Task: estimate the r2SCAN+rVV10 result for LaOsI (space group P-3m1).
Answer: volume per atom 31.6 Å^3/atom